First-principles data

compound	system	theory	Wiberg bond order between chromium and the coordinated ring nitrogen	lowest Wiberg index between chromium and a hydroxo ligand	largest Cr–hydroxide Wiberg bond order	lowest Cr–H2O bond order (Wiberg)	WBI_max(Cr–OH₂)
[Cr(CH3N5)(OH)2(H2O)3]⁺ dissolved in water	octahedral, quartet, ligand bound by 1 ring N, protonated at ring N; ligand, in any protonation state: 5-aminotetrazolate	ωB97M-V/SMD//B3LYP-D4 with no outer waters	0.38	0.60	0.64	0.23	0.27